Simulation summary

adsorbed SiH3 on the Ni/Si-terminated (111) surface of NiSi at a cyclopentadienyl precoverage of 1.3 nm⁻², 1.54 nm² cell | rev-vdW-DF2 | shortest bond from adsorbate Si to surface Si 2.36 Å | Si-H bond length within the adsorbate 1.50 Å
SiH2F adsorbed on the Si-terminated C54 TiSi2(111) surface | rev-vdW-DF2 | shortest bond from adsorbate Si to surface Si 2.34 Å | shortest bond from adsorbate Si to surface Ti 2.72 Å | shortest bond from adsorbate H to surface Ti 1.99 Å | F-Si bond length within the adsorbate 1.62 Å | longest Si-H bond length within the adsorbate 1.56 Å